wurtzite GaN, Li_i–Li_Ga, charge 0, spin 1/2, about Cs symmetry, nucleus: N with 4 Ga at 1.93 to 1.95 Å, 2.98 Å from the atom with the most spin, mean of 2 alike; PBEsol on HSE06 geometries; a_iso(¹⁴N) 2.12 MHz; ¹⁴N anisotropic hyperfine constant b (A∥ = a + 2b) 2.91 MHz; quadrupolar coupling constant C_Q for nitrogen-14 0.32 MHz; net spin within the atom's Voronoi cell 0.054 electrons
w-AlN, point defect Hg_Al, charge 0, spin 1/2, about C3v symmetry, nucleus: N with 3 Al at 1.83 to 1.87 Å and 1 Hg at 2.16 Å, 3.54 Å from the atom with the most spin, mean of 3 alike; PBEsol on HSE06 geometries; a_iso(¹⁴N) 0.67 MHz; ¹⁴N anisotropic hyperfine constant b (A∥ = a + 2b) 3.05 MHz; quadrupolar coupling constant C_Q for nitrogen-14 1.96 MHz; net spin within the atom's Voronoi cell 0.060 electrons